First-principles data

Calculations on a Zn atom (bonded to 4 O at 1.91 to 1.97 Å) in a-InGaZnO4 at a low density of 5.53 g/cm³ (defect-free, quenched sample 1) with r2SCAN with semicore states (remark: such values missed their lab check; a learned potential made the glass) yield a ⁶⁷Zn NQCC (C_Q) of 45.1 MHz.
Calculations on a Zn atom (bonded to 3 O; to 4 O without the defect; 3.52 Å from the defect) at an O vacancy holding one H (charge -1; as H on metal; the missing O was bonded to 1 In and 3 Zn; nearest metals Zn at 1.9 Å, Zn at 2.0 Å, Zn at 2.1 Å, In at 2.1 Å and Zn at 3.0 Å) in amorphous In-Zn mixed oxide with a molar In-to-Zn ratio of 1:3 with HSE06 on r2SCAN geometries (remark: such values missed their lab check; a learned potential made the glass; it may ionize in a larger cell; metals trap two of the electrons, and in HSE06 such forms are almost never as stable as charge +1) yield a ⁶⁷Zn NQCC (C_Q) of -21.5 MHz.
With r²SCAN, we obtain for a Zn atom (bonded to 4 O; 2.00 Å from the defect) at an O vacancy (charge 0; the missing O was bonded to 2 In and 1 Zn; nearest metals In at 1.7 Å, Zn at 2.0 Å, In at 2.2 Å, In at 3.1 Å and Zn at 3.8 Å) in amorphous In-Zn mixed oxide with a molar In-to-Zn ratio of 1:1 (remark: such values missed their lab check; a learned potential made the glass) a ⁶⁷Zn NQCC (C_Q) of -23.1 MHz and an electric field gradient asymmetry parameter of 0.41.
Calculations on a Zn atom (bonded to 4 O; 2.48 Å from the defect) at interstitial H (charge -1; as a hydroxyl; nearest metals Zn at 2.5 Å, Ga at 2.6 Å, Zn at 2.6 Å, Zn at 2.6 Å and In at 2.7 Å) in amorphous 3:1:2 indium-gallium-zinc oxide with LAK on r2SCAN geometries (remark: such values missed their lab check; a learned potential made the glass; it may ionize in a larger cell; metals trap two of the electrons, and in HSE06 such forms are almost never as stable as charge +1; includes a lasting rearrangement of the glass) yield a ⁶⁷Zn NQCC (C_Q) of -25.8 MHz.
Calculations on a Zn atom (bonded to 4 O; 3.58 Å from the defect) at an O vacancy holding one H (charge -1; as H on metal; the missing O was bonded to 2 Ga and 1 Zn; nearest metals Ga at 1.3 Å, Ga at 2.0 Å, Zn at 2.1 Å, Ga at 3.1 Å and Ga at 3.3 Å) in amorphous Ga-Zn oxide (Ga:Zn = 2:1) with r²SCAN (remark: such values missed their lab check; a learned potential made the glass; metals trap two of the electrons, and in HSE06 such forms are almost never as stable as charge +1) yield a ⁶⁷Zn NQCC (C_Q) of 17.2 MHz and an electric field gradient asymmetry parameter of 0.44.
Calculations on a Zn atom (bonded to 4 O; 3.57 Å from the defect) at interstitial H (charge -1; as H on metal; nearest metals Zn at 1.6 Å, Zn at 1.7 Å, Zn at 2.9 Å, Ga at 3.0 Å and Zn at 3.2 Å) in amorphous Ga-Zn mixed oxide with a molar Ga-to-Zn ratio of 1:2 with r²SCAN (remark: such values missed their lab check; a learned potential made the glass; usually not the lowest form at this charge) yield a ⁶⁷Zn NQCC (C_Q) of 27.1 MHz and an electric field gradient asymmetry parameter of 0.72.
Calculations on a Zn atom (bonded to 4 O; 3.69 Å from the defect) at an O vacancy (charge 0; the missing O was bonded to 1 Ga and 2 Zn; nearest metals Ga at 1.5 Å, Zn at 1.6 Å, Zn at 2.6 Å, Ga at 2.9 Å and Zn at 3.7 Å) in amorphous 1:3:6 indium-gallium-zinc oxide with HSE06 on r2SCAN geometries (remark: such values missed their lab check; a learned potential made the glass; includes a lasting rearrangement of the glass) yield a ⁶⁷Zn NQCC (C_Q) of 27.8 MHz.
Calculations on a Zn atom (bonded to 4 O; 3.95 Å from the defect) at interstitial H (charge +1; as a hydroxyl; nearest metals Zn at 2.5 Å, In at 2.6 Å, In at 2.7 Å, In at 3.1 Å and Ga at 3.2 Å) in amorphous 5:1:6 indium-gallium-zinc oxide with LAK on r2SCAN geometries (remark: such values missed their lab check; a learned potential made the glass; the sign means little, as η is near 1) yield a ⁶⁷Zn NQCC (C_Q) of 20.4 MHz.
Calculations on a Zn atom (neighbours O at 1.92, 1.92, 2.02 and 2.09 Å; nearest metal Zn at 2.98 Å; 2.65 Å from the defect) at interstitial H (charge +1; as a hydroxyl; nearest metals In at 2.6 Å, Zn at 2.7 Å, In at 2.7 Å, In at 2.7 Å and In at 2.8 Å) in amorphous 2:1:2 indium-gallium-zinc oxide with HSE06 on r2SCAN geometries (remark: such values missed their lab check; a learned potential made the glass) yield a ⁶⁷Zn NQCC (C_Q) of -27.9 MHz and an electric field gradient asymmetry parameter of 0.78.
Calculations on a Zn atom (bonded to 4 O at 1.93 to 2.11 Å) in amorphous 4:2:3 indium-gallium-zinc oxide (defect-free, quenched sample 4) with HSE06 on r2SCAN geometries (remark: such values missed their lab check; a learned potential made the glass) yield a ⁶⁷Zn NQCC (C_Q) of 15.1 MHz.
With r²SCAN, we obtain for a Zn atom (bonded to 4 O; 2.37 Å from the defect) at interstitial H (charge +1; as a hydroxyl; nearest metals Zn at 2.4 Å, Zn at 2.4 Å, Zn at 2.5 Å, Zn at 2.7 Å and Zn at 2.8 Å) in amorphous 1:1:4 indium-gallium-zinc oxide (remark: such values missed their lab check; a learned potential made the glass) a ⁶⁷Zn NQCC (C_Q) of -27.4 MHz and an electric field gradient asymmetry parameter of 0.09.
Calculations on a Zn atom (bonded to 4 O at 1.93 to 2.10 Å) in amorphous 1:2:1 indium-gallium-zinc oxide (defect-free, quenched sample 3) with r²SCAN (remark: such values missed their lab check; a learned potential made the glass) yield a ⁶⁷Zn NQCC (C_Q) of 21.1 MHz and an electric field gradient asymmetry parameter of 0.61.